DFT results

TaMo3 [No. 71] by r2SCAN -> bulk modulus 257 GPa
NaInTe2 [No. 166] by r2SCAN -> bulk modulus 32 GPa